Calculated properties

With vdW-DF-cx, we obtain for ordered NaTa0.5Nb0.5O3 (R3, #146) an electron effective mass m* of 0.70 m_e.

With PET-OMat-S (machine-learned potential), we obtain for Cu substituting for Ni in ScNi2 (Fd-3m) (1 in 16) a substitution energy E_sub of 0.38 eV.